DFT results

Compound  Symmetry  System  Theory  Remark  Result
trigonal Ni2LaSrSb2  P-3m1  -  DFT-r2SCAN  -  density of states within about 0.2 eV of the Fermi level 0.517 states/eV per atom
stannite CdCu2GeSe4  -  -  OFR2  -  formation energy -0.36 eV/atom
triclinic MoNb2O8  P1  +1.6% (001) biaxial strain  DFT-r2SCAN  without LO-TO splitting  highest zone-center phonon 957 cm-1
tetragonal Ag4Cu4Ge  I4/mmm  -  DFT-r2SCAN  -  lattice constant a 8.237 Å; lattice constant c 3.912 Å; density 9.487 g/cm³; mean distance to the nearest neighbour 2.617 Å
MgCdPt2In2  P-4m2  +1% biaxial strain in the (001) plane  DFT-HSE06  -  density of states within about 0.2 eV of the Fermi level 0.393 states/eV per atom; mean in-plane stress, positive in tension 0.942 GPa
monoclinic PbIn2  C2/m  -  DFT-r2SCAN  -  lowest optical phonon at the zone centre (negative if imaginary) 29.04 cm⁻¹
hexagonal Zr2OS  P63/mmc  -  MACE-MPA-0 (machine-learned potential)  -  shear modulus (Hill average) 38.75 GPa; Young's modulus (Hill average) 108.5 GPa; elastic constant C11 231.0 GPa; elastic constant C12 133.5 GPa; elastic constant C13 175.9 GPa; elastic constant C33 193.2 GPa
tetragonal Sn3V4Zr4Ge  I4mm  -  PET-MAD-S 1.6 (machine-learned potential)  -  transverse speed of sound in a polycrystal 2.582 km/s; elastic Debye temperature 322.2 K